DFT results

rev-vdW-DF2 gives SiH2I on Co/Si-terminated CoSi(100) with 8.5 preadsorbed Cl atoms/nm² (lateral cell area: 1.17 nm²) (remark: the surface itself rearranges; the layer rearranges into a higher form than its reference, and a lower one may exist) a net QTAIM charge on the adsorbate of 0.15 e, an adsorption-induced work function change of -0.03 eV and a highest harmonic vibrational frequency of the adsorbate of 2190 1/cm.